Calculated properties

TaTiW2 intermetallic [Fm-3m] by HSE06 hybrid DFT => mean atomic volume 16.2 A^3/atom
CsKLaBiTe4 [P2/m] by mBEEF => mean atomic volume 41.5 A^3/atom